Simulation summary

When an O atom (bonded to 1 In, 2 Ga and 1 Zn at 1.87 to 2.27 Å) in amorphous InGaZnO4 (defect-free, quenched sample 6) is calculated with r2SCAN (remark: such values missed their lab check; a learned potential made the glass), the ¹⁷O quadrupolar coupling constant C_Q is 2.77 MHz and the quadrupole asymmetry parameter η is 0.10.